Calculated properties

Within LAK, Fe2SnSi (P-6m2) is found to have a magnetic moment per atom of 1.1 μB/atom. Within DFT (PBEsol), the (100) surface of ZnSiO3 (C2/m) (5.9 Å film) is found to have an ionisation energy of 6.9 eV. A (010)-oriented film of BaSr (approx. thickness: 13 Å, orientation: {110} (parent cubic basis), substitution: Ca for outermost Ba) was studied in DFT (PBEsol), where its avg. NN distance rNN equals 3.929 Å, its thickness between the outermost atoms equals 9.758 Å and its nearest-neighbour distance from a substitution site to the rest of the slab equals 3.862 Å. Within DFT (PBEsol), Bi on the Ge site in argutite (germanium oxide) (site fraction 1/8) (remark: doubtful) is found to have a cell spin magnetic moment of 0.111 μ_B and a maximum local spin moment of 0.027 μ_B. Within r2SCAN+D3(BJ), a sheet of Nb2SeS3Br4 (Cm) (2 layers) is found to have an avg. NN distance rNN of 2.426 Å, a thickness between the outermost atoms of 10.56 Å and an average interlayer spacing of 6.497 Å. Y on the Sc site in ScHf₃ (P6₃/mmc) (site fraction 1/6) was studied in DFT (PBE), where its N(E) within ~0.4 eV of EF equals 0.928 states/eV per atom. GeSi4C5 (R3m) was studied in HSE06 hybrid DFT, where its computed band gap equals 2.4 eV. Within r2SCAN meta-GGA, As substituting for Sn (10-fold site) in ZrTiSn2 (Pmn21) (1 in 16) is found to have a cell length a of 4.248 Å, a lattice parameter b of 7.204 Å, a cell parameter along the c axis of 5.594 Å, an average nearest-neighbor distance at the 10-coordinate dopant site of 2.912 Å and a ΔV/V (per-atom volumes) of -0.978 %. Within DFT (PBEsol), zirconium(IV) sulfide (ZrS₂) (P2₁/c) is found to have an atomic volume of 20 Å^3/atom. Within HSE06 hybrid DFT, the (001) facet of rock-salt rubidium bromide (Fm-3m) (13.6 Å thick film) is found to have an ionisation energy of 6.6 eV. A neutral Hf self-interstitial in HfZrSnS₆ (P3m1) (36-atom host supercell, chemical potentials taken from the elemental phases) was studied in PET-MAD-S 1.6+D3(BJ) (machine-learned potential), where its formation enthalpy equals -3.1 eV. Within DFT (PBEsol), a neutral missing Sn atom in Ba₂TiSnO₆ (Amm2) (40-site supercell) is found to have a cell spin magnetic moment of 4 μ_B and a maximum local spin moment of 0.295 μ_B. Ru on a lattice site in fcc palladium (site fraction 1/27) was studied in LDA (VWN), where its N(E) within ~0.4 eV of EF equals 1.584 states/eV per atom. The (100) facet of MoFeP (Pnma) (11.8 Å thick film) was studied in DFT (PBE) (remark: doubtful), where its work function φ equals 4.8 eV. ferroelectric LiNbO3 (R3c) was studied in optB86b-vdW, where its computed Eg (direct) equals 3.480 eV. In the lab, it shows a smallest direct gap of 4.0 eV (single crystal, 298 K, direct transition). rock-salt PbTe (Fm-3m) was studied in PET-OMAD-S (machine-learned potential), where its ΔEf equals -0.4 eV atom⁻¹. Measurements on it find a formation enthalpy of -69.5 kJ/mol. The (001) facet of FeRu (Fd-3m) (3.7 Å thick film) was studied in DFT (PBEsol) (remark: not the ground state), where its work function φ equals 4.7 eV. Ga on the Sn site in SnGe₇ (Pmm2) (site fraction 1/4) was studied in DFT (PBE), where its substitution energy equals -0.1 eV. Th₃Rh₃AlGa₂ (Amm2) was studied in r2SCAN meta-GGA, where its ΔEf equals -1.0 eV atom⁻¹. A two-dimensional (2D) nanosheet of ZnPS₃ (C2/m) (1 layer thick) was studied in PBE+D3(BJ), where its harmonic mean of the directional hole effective masses equals 0.478 m_0. Within DFT-LDA, a neutral O vacancy in α-Al2O3 (R-3c) (40-atom cell) is found to have a computed width of the largest electronic gap close to EF of 3.808 eV and a computed HOMO-LUMO energy gap ΔEHL of 3.808 eV. Experimentally, undoped Al2O3 (α, R-3c) has a band gap of 8.7 eV (single crystal). Within revPBE, a (110)-oriented film of aluminum antimonide (AlSb) (~8 Å thick, outermost Sb replaced by As) is found to have a work function φ of 4.7 eV. Within LAK, As on the Se site (site 3 of 4) in Hf₂ZrS₂Se₄ (P3m1) (site fraction 1/16) (remark: doubtful: it includes the strain energy of another functional's geometry) is found to have a substitution energy of 2.6 eV. Within DFT (PBEsol), Mo on the Zr site in ZrTi₂N₃ (I4/mmm) (site fraction 1/5) is found to have a N(E) within ~0.4 eV of EF of 0.408 states/eV per atom. The (110) facet of tantalum metal (Ta) (Im-3m) (18.8 Å thick film) was studied in r2SCAN meta-GGA, where its work function φ equals 4.8 eV. Experiment gives it a work function of 4.8 eV (bcc, single crystal, (110) face, thermionic emission). The (111) surface of FeCo3 (Pm-3m) (4.0 Å film) was studied in DFT (PBEsol), where its work function φ equals 5.0 eV. Within DFT (PBE), Pb substituting for Ga in Ag2Ga2TeSe3 (Fmm2) (1 in 8) is found to have a computed HOMO-LUMO energy gap ΔEHL of 0.000 eV. Within DFT (PBEsol), Cd on the Cu site in NaCuO (I4/mmm) (site fraction 1/12) (remark: doubtful: the moment doesn't fit the electron count, so bands are partly filled on this k-mesh) is found to have a cell spin magnetic moment of 0.565 μ_B and a maximum local spin moment of 0.068 μ_B. Within DFT-LDA, a two-dimensional (2D) nanosheet of Sn₂PtSSe₅ (Cm) (2-layer-thick film) (remark: doubtful) is found to have a harmonic mean of the directional hole effective masses of 1.413 m_0. hcp Co (P63/mmc) was studied in DFT (PBE), where its magnetic moment per atom equals 1.6 μB/atom. Experiment gives Co (P63/mmc) a saturation moment per atom of 1.72 μB (extrapolated to 0 K). A neutral Mg-on-Zn antisite (site 2 of 4) in Mg₃Zn₅O₈ (Cm) (32-atom host supercell, chemical potentials taken from the elemental phases) was studied in r2SCAN meta-GGA, where its formation enthalpy equals -2.5 eV. Within SevenNet-0 (machine-learned potential), a neutral O vacancy (site 5 of 6) in MgZn2O3 (P3m1) (36-atom cell, from the pure elements) is found to have a formation enthalpy of 5.0 eV.